DFT results

tetragonal SrRuGa intermetallic (space group #129) / GGA-PBEsol / density of states within about 0.2 eV of the Fermi energy 0.696 states/eV per atom / Voigt–Reuss–Hill shear modulus 23.16 GPa / Hill-averaged Young's modulus 59.09 GPa / elastic constant C11 110.5 GPa / elastic constant C12 57.04 GPa / elastic constant C13 20.76 GPa
tetragonal PdZn8 intermetallic (space group #139) / HSE06 hybrid DFT / density of states within about 0.2 eV of the Fermi energy 0.176 states/eV per atom